Relaxed structures from a DFT study of interstitial W in Ga3AlP4 (P-43m)

They can include metastable forms and reference structures, such as a clean host or a free molecule. Learned potentials proposed many of the starting structures, and made any amorphous part.

A periodic cell (Al6Ga18P24W, charge +4, atomic moments summing to 1.6 μB), relaxed in r2SCAN with forces of up to 0.11 eV/Å left:
49
Lattice="-5.4595 -5.4595 5.4595 -5.4595 5.4595 5.4595 -5.4595 0 -10.9189" pbc="T T T"
P -6.798 1.35 -6.823
Ga -8.262 -2.535 -5.644
Ga -8.203 2.721 -5.497
Al -10.891 5.394 -5.468
Al -5.441 0.035 -5.433
P -9.451 -4.12 -4.091
P -12.258 -1.365 -4.082
P -6.82 -1.389 -4.079
P -9.534 1.355 -4.095
P -12.255 4.078 -4.058
Ga -10.921 -2.727 -2.732
Ga -8.188 0.028 -2.72
Ga -2.66 0.019 -2.712
Ga -10.916 2.688 -2.736
Ga -5.248 -2.563 -2.637
P -9.472 -1.435 -1.428
P -6.804 1.356 -1.376
P -3.991 -1.292 -1.262
P -12.3 1.331 -1.295
P -9.642 3.979 -1.245
Al -10.808 -0.144 -0.099
Ga -8.169 -2.735 0.016
Al -5.458 0.025 0.035
Ga -8.136 2.696 0.027
P -9.513 -4.108 1.381
P -12.262 -1.359 1.37
P -6.822 -1.373 1.35
P -9.604 1.324 1.373
P -4.079 1.378 1.372
P -6.818 4.088 1.373
W -12.37 1.366 1.455
Ga -5.473 -2.761 2.705
Ga -2.699 0.026 2.699
Ga -5.457 2.709 2.723
Ga -10.848 -2.732 2.771
Ga -8.183 -0.066 2.767
Ga -13.74 -0.273 2.906
P -4.175 -1.279 4.006
P -12.241 1.334 4.034
P -6.77 -4.088 4.137
P -9.512 -1.402 4.124
P -6.838 1.365 4.066
P -4.099 4.055 4.092
Ga -8.152 -2.75 5.489
Al -10.856 -0.062 5.477
Al -5.489 0.032 5.47
Ga -8.137 2.692 5.492
P -9.534 1.361 6.836
Ga -8.227 -0.069 8.196

A periodic cell (Al6Ga18P24W, charge +2, atomic moments summing to 1.6 μB), relaxed in r2SCAN:
49
Lattice="-5.4595 -5.4595 5.4595 -5.4595 5.4595 5.4595 -5.4595 0 -10.9189" pbc="T T T"
P -6.812 -1.343 -9.528
P -6.826 1.376 -6.813
Ga -8.344 -2.58 -5.627
Ga -8.231 2.736 -5.481
Al -5.479 0.02 -5.434
P -9.525 -4.061 -4.108
P -6.836 -1.403 -4.082
P -12.287 -1.349 -4.081
P -9.565 1.371 -4.086
P -4.101 1.372 -4.082
Ga -10.93 -2.717 -2.727
Ga -8.191 0.012 -2.734
Ga -2.694 0.051 -2.727
Ga -10.933 2.728 -2.725
Ga -5.31 -2.582 -2.563
P -6.797 -4.06 -1.374
P -9.518 -1.39 -1.407
P -6.845 1.375 -1.359
P -4.017 -1.255 -1.267
P -12.317 1.373 -1.321
P -9.616 4.052 -1.296
Al -10.878 -0.111 -0.074
Ga -8.204 -2.721 0.008
Al -16.364 -0.005 -0.004
Al -5.491 0.049 0.041
Ga -8.193 2.728 0.027
P -12.273 -1.382 1.352
P -6.865 -1.341 1.358
W -12.343 1.404 1.411
P -9.623 1.373 1.382
P -4.104 1.406 1.371
P -6.842 4.111 1.373
Ga -5.503 -2.716 2.705
Ga -2.718 0.056 2.702
Ga -5.481 2.742 2.733
Ga -10.903 -2.724 2.771
Ga -13.718 -0.17 2.839
Ga -8.229 -0.011 2.756
P -4.184 -1.25 4.012
P -6.805 -4.063 4.12
P -9.558 -1.368 4.116
P -6.866 1.394 4.084
P -4.119 4.092 4.094
Ga -8.188 -2.714 5.472
Al -10.906 -0.011 5.467
Al -5.514 0.05 5.475
Ga -8.169 2.733 5.504
P -9.566 1.385 6.84
Ga -8.227 -0.021 8.202

A periodic cell (Al6Ga18P24W), relaxed in r2SCAN:
49
Lattice="-5.4595 -5.4595 5.4595 -5.4595 5.4595 5.4595 -5.4595 0 -10.9189" pbc="T T T"
Ga -8.166 0.021 -8.206
P -6.822 1.372 -6.82
Ga -8.293 -2.648 -5.559
Ga -8.193 2.753 -5.458
Al -10.903 5.445 -5.469
Al -5.466 0.009 -5.449
P -9.571 -4.109 -4.102
P -6.815 -1.356 -4.104
P -9.556 1.37 -4.095
P -12.272 4.09 -4.09
Ga -8.175 -0.001 -2.75
Ga -2.704 0.02 -2.754
Ga -10.918 -2.74 -2.744
Ga -13.657 -0.018 -2.715
Ga -10.931 2.706 -2.719
Ga -5.365 -2.642 -2.633
P -9.509 -1.407 -1.42
P -6.825 1.372 -1.372
P -4.039 -1.32 -1.326
P -12.274 1.331 -1.347
P -9.587 4.054 -1.323
Al -10.835 -0.073 -0.093
Ga -8.182 -2.743 -0.013
Al -5.475 0.016 0.004
Ga -8.188 2.71 0.015
P -12.254 -1.331 1.335
P -9.577 1.33 1.337
P -9.552 -4.089 1.364
P -6.835 -1.359 1.354
W -12.309 1.391 1.388
P -4.094 1.368 1.36
P -6.816 4.086 1.363
Ga -10.917 -2.706 2.729
Ga -5.48 -2.738 2.698
Ga -8.217 -0.009 2.73
Ga -5.463 2.718 2.732
Ga -13.736 -0.089 2.826
P -4.138 -1.317 4.042
P -6.81 -4.095 4.092
P -9.546 -1.377 4.102
P -12.262 1.357 4.113
P -6.84 1.362 4.093
P -4.104 4.081 4.086
Ga -8.182 -2.737 5.455
Al -10.905 -0.017 5.45
Al -5.477 0.017 5.473
Ga -8.171 2.715 5.487
P -6.826 -1.367 6.821
P -9.553 1.357 6.828

A periodic cell (Al6Ga18P24W, charge +6), relaxed in r2SCAN with forces of up to 0.16 eV/Å left:
49
Lattice="-5.4595 -5.4595 5.4595 -5.4595 5.4595 5.4595 -5.4595 0 -10.9189" pbc="T T T"
P -6.812 1.316 -6.851
Ga -8.197 2.521 -5.453
Ga -8.208 -2.468 -5.442
Al -5.461 0.028 -5.415
P -9.534 -4.124 -4.109
P -6.791 -1.338 -4.044
P -9.581 1.317 -4.049
Ga -10.776 2.91 -2.879
Ga -5.439 -2.716 -2.707
Ga -8.146 0.021 -2.703
Ga -2.763 -0.012 -2.713
Ga -11.071 -2.554 -2.568
Ga -5.264 2.572 -2.54
P -9.482 -1.385 -1.371
P -4.118 -1.341 -1.362
P -6.782 -4.045 -1.326
P -14.99 -1.33 -1.318
P -12.33 1.348 -1.323
P -6.839 1.385 -1.345
P -9.583 4.076 -1.294
W -13.657 0.024 0.007
Al -10.695 0.014 0.022
Al -5.471 -0.008 0.01
Al -0.246 0.013 -0.008
Ga -8.169 2.72 0.032
Ga -8.153 -2.723 0.054
P -12.333 -1.326 1.341
P -9.536 -4.082 1.352
P -1.452 -1.387 1.394
P -6.825 -1.343 1.381
P -9.524 1.405 1.42
P -4.095 1.383 1.361
P -6.853 4.137 1.368
Ga -5.667 2.568 2.558
Ga -5.5 -2.712 2.725
Ga -8.172 -0.011 2.735
Ga -2.787 0.02 2.723
Ga -13.635 0.014 2.985
P -6.874 -4.052 4.056
P -9.543 -1.319 4.115
P -4.148 -1.336 4.065
P -6.859 1.381 4.131
Ga -8.225 -2.736 5.447
Al -5.478 0.029 5.436
Ga -8.245 2.743 5.423
Al -10.929 -0.012 5.471
P -6.817 -1.379 6.776
P -9.614 1.417 6.805
Ga -8.222 0.017 7.957

A periodic cell (Al6Ga18P24W, charge +1, atomic moments summing to 0.8 μB), relaxed in r2SCAN:
49
Lattice="-5.4595 -5.4595 5.4595 -5.4595 5.4595 5.4595 -5.4595 0 -10.9189" pbc="T T T"
P -6.834 -1.35 -9.532
P -6.826 1.391 -6.819
Ga -8.285 -2.567 -5.553
Ga -8.217 2.752 -5.46
Al -5.475 0.045 -5.437
Al -10.903 5.446 -5.445
P -9.531 -4.094 -4.086
P -6.844 -1.309 -4.085
P -9.583 1.389 -4.082
Ga -10.92 -2.717 -2.745
Ga -8.204 0.046 -2.725
Ga -2.708 0.047 -2.728
Ga -10.961 2.729 -2.707
Ga -5.366 -2.573 -2.645
P -9.515 -1.389 -1.413
P -6.841 1.392 -1.351
P -4.047 -1.291 -1.303
P -12.306 1.349 -1.315
P -9.623 4.054 -1.29
Al -10.858 -0.101 -0.068
Ga -8.178 -2.718 -0.011
Al -5.484 0.041 0.024
Ga -8.199 2.735 0.041
P -9.549 -4.07 1.369
P -6.838 -1.35 1.361
P -12.276 -1.347 1.358
P -9.601 1.345 1.362
W -12.33 1.396 1.409
P -4.107 1.396 1.372
P -6.837 4.113 1.379
Ga -5.486 -2.728 2.712
Ga -8.225 -0.019 2.741
Ga -2.726 0.048 2.72
Ga -5.484 2.737 2.737
Ga -10.912 -2.706 2.752
Ga -13.744 -0.156 2.841
P -4.162 -1.284 4.046
P -6.801 -4.078 4.12
P -9.553 -1.37 4.116
P -12.275 1.366 4.077
P -6.865 1.38 4.086
P -4.12 4.087 4.097
Ga -8.187 -2.725 5.469
Al -10.918 -0.013 5.455
Al -5.504 0.042 5.477
Ga -8.183 2.726 5.494
P -6.834 -1.35 6.832
P -9.566 1.369 6.835
Ga -8.217 -0.021 8.212

A periodic cell (Al6Ga18P24W, charge +3, atomic moments summing to 2.4 μB), relaxed in r2SCAN:
49
Lattice="-5.4595 -5.4595 5.4595 -5.4595 5.4595 5.4595 -5.4595 0 -10.9189" pbc="T T T"
Ga -8.158 0.025 -8.212
P -6.806 1.353 -6.806
Ga -8.324 -2.603 -5.617
Ga -8.2 2.733 -5.481
Al -10.892 5.411 -5.473
Al -5.446 0.011 -5.436
P -9.501 -4.121 -4.087
P -12.261 -1.372 -4.08
P -6.808 -1.415 -4.086
P -4.07 1.348 -4.082
P -9.533 1.355 -4.09
P -12.249 4.082 -4.06
Ga -10.924 -2.746 -2.726
Ga -8.173 0.007 -2.732
Ga -2.665 0.023 -2.723
Ga -10.912 2.693 -2.727
Ga -5.263 -2.599 -2.583
P -9.468 -1.446 -1.431
P -6.804 1.356 -1.379
P -3.986 -1.287 -1.267
P -12.293 1.329 -1.31
P -9.615 3.995 -1.266
Al -10.786 -0.133 -0.121
Ga -8.169 -2.754 0.013
Al -5.456 0.027 0.033
Ga -8.145 2.696 0.022
P -6.824 -1.372 1.348
P -12.254 -1.337 1.367
P -9.584 1.328 1.377
W -12.301 1.375 1.411
P -4.076 1.377 1.375
P -6.816 4.084 1.372
Ga -5.471 -2.751 2.703
Ga -5.457 2.708 2.73
Ga -10.859 -2.728 2.763
Ga -8.185 -0.058 2.767
Ga -13.762 -0.188 2.884
P -4.162 -1.283 4.015
P -6.776 -4.09 4.121
P -9.517 -1.399 4.124
P -12.238 1.343 4.068
P -6.837 1.362 4.081
P -4.101 4.059 4.093
Ga -8.156 -2.751 5.48
Al -10.862 -0.051 5.472
Al -5.484 0.025 5.475
Ga -8.139 2.699 5.501
P -9.536 1.357 6.837
Ga -8.221 -0.061 8.198

A periodic cell (Al6Ga18P24W, charge +5, atomic moments summing to 0.7 μB), relaxed in r2SCAN with forces of up to 0.17 eV/Å left:
49
Lattice="-5.4595 -5.4595 5.4595 -5.4595 5.4595 5.4595 -5.4595 0 -10.9189" pbc="T T T"
P -6.817 1.324 -6.84
Ga -8.198 -2.5 -5.459
Al -5.46 0.021 -5.421
Ga -8.193 2.557 -5.447
P -9.552 -4.104 -4.104
P -6.795 -1.342 -4.052
P -9.577 1.324 -4.06
Ga -10.797 2.858 -2.835
Ga -5.44 -2.717 -2.71
Ga -8.151 0.018 -2.71
Ga -2.76 -0.006 -2.714
Ga -11.044 -2.604 -2.605
Ga -5.29 2.611 -2.586
P -9.495 -1.386 -1.378
P -4.114 -1.341 -1.36
P -6.834 1.391 -1.356
P -6.789 -4.05 -1.333
P -15.015 -1.334 -1.332
P -12.301 1.369 -1.336
P -9.575 4.083 -1.306
Ga -8.158 -2.723 0.042
W -13.658 0.018 0.006
Al -10.724 0.006 0.01
Al -5.471 0.001 0.008
Al -0.224 0.005 0.008
Ga -8.172 2.723 0.024
P -9.536 -4.086 1.349
P -1.44 -1.395 1.405
P -12.297 -1.334 1.363
P -6.828 -1.342 1.376
P -9.529 1.397 1.408
P -4.097 1.385 1.37
P -6.854 4.135 1.37
Ga -5.64 2.605 2.596
Ga -5.503 -2.711 2.729
Ga -8.179 -0.009 2.733
Ga -2.783 0.016 2.732
Ga -13.63 0.009 2.946
P -6.871 -4.059 4.071
P -9.545 -1.321 4.115
P -4.152 -1.334 4.074
P -6.863 1.381 4.128
Al -5.486 0.026 5.445
Ga -8.243 2.742 5.436
Ga -8.224 -2.729 5.454
Al -10.931 -0.006 5.471
P -6.826 -1.375 6.794
P -9.613 1.414 6.813
Ga -8.221 0.026 7.995

A periodic cell (Al6Ga18P24W, charge -2), relaxed in r2SCAN:
49
Lattice="-5.4595 -5.4595 5.4595 -5.4595 5.4595 5.4595 -5.4595 0 -10.9189" pbc="T T T"
P -6.802 1.363 -6.811
Ga -8.349 -2.684 -5.617
Al -5.473 -0.041 -5.438
Ga -8.192 2.731 -5.45
P -9.534 -4.125 -4.12
P -6.806 -1.444 -4.109
P -9.558 1.345 -4.083
P -4.102 1.36 -4.113
P -12.248 4.096 -4.074
Ga -10.893 -2.773 -2.766
Ga -8.161 -0.052 -2.763
Ga -2.678 0.056 -2.751
Ga -10.943 2.651 -2.691
Ga -5.473 2.736 -2.741
Ga -5.295 -2.65 -2.591
P -9.506 -1.447 -1.426
P -6.84 1.353 -1.372
P -3.995 -1.223 -1.285
P -12.297 1.313 -1.309
P -9.606 3.981 -1.299
Al -10.835 -0.094 -0.095
Ga -8.162 -2.778 -0.044
Al -16.361 -0.005 -0.014
Al -5.467 0.038 0.026
Ga -8.206 2.668 0.038
P -6.848 -1.351 1.342
P -12.266 -1.335 1.338
P -6.823 4.105 1.348
W -12.329 1.34 1.401
P -9.617 1.32 1.356
P -4.092 1.404 1.36
Ga -5.472 -2.677 2.696
Ga -8.222 -0.005 2.728
Ga -2.7 0.05 2.691
Ga -5.468 2.758 2.733
Ga -13.786 -0.075 2.881
P -4.159 -1.228 4.002
P -6.789 -4.058 4.092
P -9.558 -1.37 4.087
P -12.22 1.362 4.067
P -6.857 1.388 4.088
P -4.102 4.088 4.096
Ga -8.186 -2.697 5.448
Al -10.895 -0.001 5.445
Al -5.499 0.041 5.455
Ga -8.167 2.772 5.489
P -6.82 -1.356 6.821
P -9.551 1.381 6.826
Ga -8.202 -0.012 8.201

A periodic cell (Al6Ga18P24W, charge -2, atomic moments summing to 1.4 μB), relaxed in r2SCAN with forces of up to 0.13 eV/Å left:
49
Lattice="-5.4595 -5.4595 5.4595 -5.4595 5.4595 5.4595 -5.4595 0 -10.9189" pbc="T T T"
Ga -8.177 -0.014 -8.194
P -6.853 1.361 -6.803
Ga -8.186 -2.675 -5.462
Al -5.458 -0.003 -5.476
Ga -8.181 2.794 -5.468
Al -10.913 -0.002 -5.443
P -9.588 -4.048 -4.087
P -12.281 -1.366 -4.081
P -6.808 -1.351 -4.087
P -4.064 1.33 -4.112
P -9.52 1.369 -4.119
Ga -10.895 2.72 -2.78
Ga -10.94 -2.735 -2.68
Ga -8.197 -0.009 -2.732
Ga -2.697 -0.023 -2.744
Ga -5.439 2.623 -2.697
P -6.817 -4.069 -1.351
P -9.559 -1.351 -1.35
P -4.087 -1.364 -1.383
P -12.244 1.416 -1.373
P -9.554 4.093 -1.382
P -6.839 1.326 -1.333
Ga -8.19 -2.714 0
W -13.644 -0.116 -0.013
Al -10.893 0.013 0.035
Al -5.457 -0.034 -0.001
Ga -8.193 2.75 -0.008
P -4.072 1.327 1.329
P -6.81 4.076 1.345
P -6.828 -1.366 1.379
P -9.534 1.391 1.369
P -12.077 -1.303 1.545
Ga -5.457 -2.732 2.732
Ga -8.215 -0.021 2.737
Ga -5.474 2.618 2.698
Ga -10.915 2.728 2.723
Ga -13.61 -0.005 2.764
P -4.308 4.168 3.906
P -6.84 -4.069 4.083
P -9.561 -1.38 4.11
P -4.106 -1.351 4.084
P -6.85 1.324 4.11
Al -5.483 -5.438 5.422
Ga -8.18 -2.709 5.461
Al -10.915 0 5.46
Ga -8.18 2.748 5.452
P -9.551 1.396 6.805
P -6.811 4.106 6.808
Ga -8.223 -0.008 8.149

A periodic cell (Al6Ga18P24W, charge -1, atomic moments summing to 0.4 μB), relaxed in r2SCAN:
49
Lattice="-5.4595 -5.4595 5.4595 -5.4595 5.4595 5.4595 -5.4595 0 -10.9189" pbc="T T T"
P -6.813 1.37 -6.816
Ga -8.312 -2.663 -5.582
Ga -8.192 2.745 -5.454
Al -5.468 -0.01 -5.445
P -9.553 -4.116 -4.115
P -6.812 -1.39 -4.109
P -9.558 1.365 -4.085
P -12.264 4.094 -4.088
Ga -10.904 -2.757 -2.756
Ga -8.172 -0.023 -2.756
Ga -2.697 0.03 -2.752
Ga -10.942 2.688 -2.705
Ga -5.336 -2.654 -2.616
P -9.509 -1.426 -1.422
P -6.835 1.365 -1.373
P -4.03 -1.279 -1.309
P -12.288 1.325 -1.33
P -9.594 4.023 -1.313
Al -10.835 -0.079 -0.095
Ga -8.17 -2.761 -0.028
Al -5.475 0.027 0.015
Ga -8.199 2.69 0.027
P -12.259 -1.332 1.339
P -9.594 1.322 1.347
P -9.555 -4.092 1.356
P -6.839 -1.359 1.351
W -12.314 1.369 1.394
P -4.092 1.382 1.359
P -6.819 4.094 1.355
Ga -10.923 -2.715 2.726
Ga -5.473 -2.708 2.7
Ga -8.216 -0.009 2.73
Ga -2.704 0.031 2.704
Ga -5.465 2.735 2.731
Ga -13.757 -0.08 2.848
P -4.144 -1.276 4.03
P -6.804 -4.079 4.087
P -9.549 -1.375 4.095
P -12.243 1.353 4.095
P -6.843 1.37 4.09
P -4.105 4.084 4.091
Al -10.896 -0.012 5.449
Ga -8.181 -2.718 5.452
Al -5.484 0.028 5.468
Ga -8.17 2.74 5.481
P -6.822 -1.362 6.823
P -9.551 1.369 6.827
Ga -8.201 -0.016 8.202
Al -10.905 -0.009 10.904

A periodic cell (Al6Ga18P24W, charge +4, atomic moments summing to 1.3 μB), relaxed in r2SCAN with forces of up to 0.13 eV/Å left:
49
Lattice="-5.4595 -5.4595 5.4595 -5.4595 5.4595 5.4595 -5.4595 0 -10.9189" pbc="T T T"
P -6.831 1.342 -6.828
Ga -8.182 -2.517 -5.464
Al -5.466 0.022 -5.426
Ga -8.203 2.587 -5.439
P -9.544 -4.072 -4.09
P -6.794 -1.338 -4.05
P -9.578 1.326 -4.066
Ga -10.828 2.824 -2.82
Ga -5.445 -2.725 -2.713
Ga -8.162 0.014 -2.709
Ga -2.755 -0.005 -2.712
Ga -11.018 -2.644 -2.638
Ga -5.306 2.629 -2.606
P -9.519 -1.38 -1.375
P -4.113 -1.351 -1.362
P -12.285 1.404 -1.366
P -6.834 1.391 -1.357
P -6.801 -4.056 -1.334
P -9.583 4.082 -1.313
Ga -8.168 -2.713 0.034
W -13.649 0.017 0.008
Al -10.774 0.009 0.008
Al -5.47 -0.003 0.002
Al -0.189 -0.005 0
Ga -8.182 2.725 0.024
P -9.533 -4.09 1.348
P -12.29 -1.353 1.392
P -1.43 -1.379 1.405
P -6.828 -1.342 1.376
P -9.538 1.386 1.4
P -4.092 1.369 1.356
P -6.846 4.125 1.373
Ga -5.586 2.625 2.611
Ga -5.501 -2.715 2.732
Ga -8.176 0.003 2.735
Ga -2.779 0.016 2.739
Ga -13.633 -0.005 2.926
P -6.868 -4.063 4.082
P -9.546 -1.319 4.117
P -4.147 -1.339 4.077
P -6.847 1.391 4.124
P -4.136 4.122 4.111
Al -5.486 0.018 5.447
Ga -8.232 2.745 5.446
Ga -8.218 -2.725 5.457
Al -10.932 0 5.474
P -6.833 -1.368 6.806
P -9.605 1.408 6.819
Ga -8.213 0.029 8.029

A periodic cell (Al6Ga18P24W, charge -2, atomic moments summing to 0.8 μB), relaxed in r2SCAN:
49
Lattice="-5.4595 -5.4595 5.4595 -5.4595 5.4595 5.4595 -5.4595 0 -10.9189" pbc="T T T"
P -6.808 -1.36 -9.537
P -6.817 1.369 -6.814
Ga -8.302 -2.641 -5.58
Ga -8.196 2.757 -5.458
Al -5.472 -0.024 -5.446
P -9.533 -4.127 -4.113
P -12.276 -1.359 -4.094
P -6.809 -1.394 -4.107
P -9.553 1.362 -4.089
P -4.099 1.366 -4.103
Ga -10.894 -2.768 -2.763
Ga -8.168 -0.042 -2.755
Ga -13.658 -0.009 -2.709
Ga -2.699 0.044 -2.745
Ga -10.947 2.682 -2.701
Ga -5.338 -2.634 -2.616
P -9.503 -1.44 -1.425
P -6.831 1.365 -1.376
P -4.026 -1.272 -1.308
P -12.277 1.311 -1.318
P -9.605 4.016 -1.307
Al -10.832 -0.105 -0.098
Ga -8.161 -2.769 -0.035
Al -16.354 -0.008 -0.002
Al -5.472 0.034 0.008
Ga -8.21 2.683 0.031
P -6.836 -1.354 1.343
P -12.262 -1.33 1.339
P -9.61 1.309 1.339
W -12.311 1.371 1.392
P -4.096 1.397 1.356
P -6.831 4.099 1.357
Ga -10.92 -2.702 2.728
Ga -5.469 -2.706 2.702
Ga -8.224 -0.002 2.723
Ga -2.714 0.042 2.707
Ga -5.471 2.734 2.73
Ga -13.75 -0.114 2.847
P -4.146 -1.271 4.034
P -6.794 -4.073 4.094
P -9.55 -1.369 4.098
P -12.248 1.341 4.077
P -6.846 1.377 4.092
P -4.11 4.087 4.088
Al -10.907 -0.008 5.442
Ga -8.179 -2.716 5.451
Al -5.482 0.035 5.468
Ga -8.173 2.74 5.482
P -9.555 1.372 6.825

A periodic cell (Al12Ga36P48W, charge +2, atomic moments summing to 1.6 μB), relaxed in r2SCAN:
97
Lattice="5.4595 10.9189 5.4595 5.4595 5.4595 -10.9189 -5.4595 10.9189 -5.4595" pbc="T T T"
Ga 2.641 16.179 -13.541
P 4.089 12.289 -12.286
P 1.295 14.936 -12.209
Al 5.439 10.945 -10.899
Ga 2.746 13.614 -10.874
Al -0.018 16.397 -10.887
Ga 2.715 19.135 -10.918
Al 5.44 21.866 -10.885
P 4.103 9.545 -9.564
P 4.097 15.017 -9.555
P 6.81 17.736 -9.559
P 1.373 17.75 -9.558
P 4.095 20.469 -9.55
P 1.351 12.269 -9.539
P 6.828 12.277 -9.545
P -1.372 15.002 -9.549
P 6.832 23.211 -9.544
Ga 5.47 8.21 -8.175
Ga 2.761 10.929 -8.203
Ga 8.174 10.906 -8.165
Ga 5.462 13.649 -8.179
Ga 0.017 13.667 -8.176
Ga 2.742 16.391 -8.192
Ga 8.186 16.372 -8.186
Ga 0.004 19.108 -8.181
Ga 5.458 19.102 -8.184
Ga 2.718 21.829 -8.19
Ga 8.186 21.829 -8.182
Ga 5.419 24.533 -8.205
P 1.427 9.508 -6.882
P 4.111 6.814 -6.837
P 6.81 9.566 -6.81
P -1.358 12.277 -6.788
P 4.088 12.288 -6.811
P 1.371 15.026 -6.832
P 6.826 15.012 -6.827
P 4.095 17.743 -6.818
P 9.561 17.734 -6.812
P 1.362 20.469 -6.823
P 6.823 20.47 -6.823
P 4.084 23.185 -6.819
Ga -2.856 13.778 -5.639
Ga 2.762 8.175 -5.46
Al 0.074 10.797 -5.54
Al -5.44 10.905 -5.46
Ga 8.187 13.648 -5.464
Ga 2.718 13.666 -5.473
Al -0.002 16.345 -5.458
Al 5.456 16.365 -5.467
Ga 2.72 19.102 -5.461
Ga 8.185 19.1 -5.462
Al 5.454 21.826 -5.459
Al 5.45 10.93 -5.439
P 1.36 6.838 -4.114
P -1.343 9.536 -4.114
P 4.088 9.556 -4.086
P -4.047 12.308 -4.098
P 1.317 12.282 -4.095
P 6.827 12.287 -4.095
P -1.381 14.951 -4.074
P 4.09 15.004 -4.095
P 9.558 15.019 -4.098
P 1.347 17.733 -4.102
P 6.823 17.73 -4.107
P 4.088 20.47 -4.091
W -1.413 12.3 -4.048
Ga 2.754 5.5 -2.767
Ga 2.768 16.418 -2.758
Ga 5.459 19.091 -2.755
Ga 0.029 8.18 -2.702
Ga 2.718 10.896 -2.71
Ga 5.463 13.643 -2.73
Ga 8.186 16.375 -2.733
Ga -0.015 19.096 -2.742
Ga 2.714 21.812 -2.724
Ga 0.173 13.778 -2.585
P 1.284 4.178 -1.462
P 4.101 6.812 -1.354
P -1.361 12.312 -1.403
P 4.093 12.277 -1.371
P 6.825 15.011 -1.368
P -1.366 17.737 -1.367
P 4.112 17.754 -1.36
P 1.352 20.461 -1.375
P 1.372 9.541 -1.348
P 1.461 15.102 -1.28
Ga 2.742 8.173 0.016
Al 0.001 10.904 -0.014
Al 5.459 10.906 -0.002
Ga 2.761 13.613 0.035
Ga 8.185 13.642 -0.006
Al 5.465 16.369 -0.006
Ga 2.707 19.099 -0.027
P 4.09 9.556 1.365
P 6.829 12.276 1.364
P 4.095 15.019 1.365
Ga 5.427 13.611 2.698

A periodic cell (Al12Ga36P48W), relaxed in r2SCAN:
97
Lattice="5.4595 10.9189 5.4595 5.4595 5.4595 -10.9189 -5.4595 10.9189 -5.4595" pbc="T T T"
P 1.353 17.749 -15.01
Ga 2.725 10.927 -13.644
Ga 2.723 21.825 -13.641
Ga 2.633 16.29 -13.545
P 4.092 17.758 -12.273
P 4.091 23.204 -12.285
P 1.328 14.954 -12.241
Al -0.001 10.914 -10.914
Al 5.452 10.931 -10.909
Ga 2.748 13.623 -10.89
Al -0.006 16.384 -10.903
Ga 2.718 19.118 -10.935
Al 5.446 21.853 -10.904
P 4.104 9.546 -9.561
P 4.099 15.021 -9.551
P 6.817 17.739 -9.555
P 1.364 17.753 -9.559
P 4.086 20.475 -9.556
P 1.359 12.278 -9.547
P -1.361 15.006 -9.549
Ga 5.475 8.191 -8.18
Ga -2.722 10.917 -8.164
Ga 2.753 10.922 -8.203
Ga 0.004 13.643 -8.16
Ga 5.461 13.647 -8.188
Ga 2.728 16.385 -8.192
Ga 5.457 19.11 -8.193
Ga 2.722 21.839 -8.191
Ga 5.434 24.544 -8.202
P 1.424 9.5 -6.881
P 4.105 6.814 -6.827
P 6.809 9.57 -6.818
P -1.33 12.256 -6.789
P 4.092 12.292 -6.819
P 1.365 15.026 -6.83
P 6.824 15.012 -6.827
P 4.098 17.744 -6.828
P 1.365 20.475 -6.827
P 6.822 20.477 -6.827
P 4.085 23.195 -6.817
Ga -2.824 13.745 -5.551
Ga 2.725 2.73 -5.455
Al 0.004 5.461 -5.463
Ga -2.722 8.223 -5.459
Ga 2.751 8.172 -5.456
Al 0.094 10.831 -5.548
Al -5.443 10.918 -5.454
Al 5.45 10.924 -5.452
Ga 2.7 13.646 -5.466
Ga 8.186 13.646 -5.46
Al -0.001 16.359 -5.457
Al 5.457 16.368 -5.469
Ga 2.729 19.107 -5.463
Ga 8.191 19.106 -5.466
P 1.356 6.837 -4.099
P -1.334 9.597 -4.127
P 4.091 9.557 -4.088
W -1.392 12.312 -4.07
P 1.329 12.261 -4.13
P 6.815 12.29 -4.093
P -1.37 15.028 -4.093
P 4.086 15.01 -4.106
P 9.552 15.015 -4.101
P 1.357 17.746 -4.104
P 6.824 17.731 -4.113
P 4.09 20.473 -4.094
Ga 2.748 5.487 -2.752
Ga 5.461 19.091 -2.752
Ga 0 8.223 -2.734
Ga 5.459 8.189 -2.726
Ga 2.704 10.919 -2.737
Ga 5.45 13.651 -2.73
Ga 2.754 16.406 -2.748
Ga 8.19 16.376 -2.731
Ga 0.002 19.107 -2.727
Ga 0.09 13.752 -2.635
P 1.324 4.137 -1.427
P -1.356 6.833 -1.371
P 4.1 6.826 -1.355
P 1.364 9.56 -1.36
P 4.093 12.276 -1.369
P 6.822 15.014 -1.367
P 4.101 17.755 -1.359
P 1.36 20.477 -1.367
P 1.422 15.06 -1.324
Ga 2.726 8.188 0.001
Al -0.007 10.921 -0.016
Al 5.46 10.91 0
Ga 2.75 13.628 0.02
P 1.366 6.824 1.367
P 4.095 9.55 1.363
P 6.828 12.275 1.366
P 4.091 15.024 1.365
P 1.37 17.755 1.358
Ga 2.728 10.911 2.727
Ga 5.438 13.628 2.707
P 4.095 12.273 4.096
